Crystal	System	Functional	Remark	Distance from the projectile to its nearest atom (at 126.4 fs) [Å]	Distance from the projectile to its nearest atom (at 162.4 fs) [Å]	Distance from the projectile to its nearest atom (at 198.4 fs) [Å]	Distance from the projectile to its nearest atom (at 234.4 fs) [Å]	Distance from the projectile to its nearest atom (at 270.4 fs) [Å]	Distance from the projectile to its nearest atom (at 306.4 fs) [Å]
bare Pt(111)	one impact of a neutral 6.8 eV Xe atom, incident at 30° from the normal, on a line that passes 0.83 Å from Pt at the top and 1.94 Å from Pt at the top, slab at 0 K, depths below the host's highest atom, negative above it	r2SCAN molecular dynamics	one trajectory, not a mean	2.52	2.90	3.20	3.58	4.02	4.49